{"formula": "gaseous ScH(NHMe)2⁺", "case": "doublet, rearranged, cation of: hydridobis(methylamido)scandium", "xc": "ωB97X-D3(BJ)", "shortest Sc-N distance [Å]": 1.913}
{"formula": "gaseous Sc(iPr-amd)3", "case": "iPr-amd: N,N'-diisopropylacetamidinato", "xc": "PBE0-D3(BJ)", "shortest Sc-N distance (centre to ligand) [Å]": 2.189, "longest Sc-N distance (centre to ligand) [Å]": 2.216, "intrinsic atomic orbital charge on the central Sc [e]": 1.36, "Bader charge on the central Sc [e]": 2.11}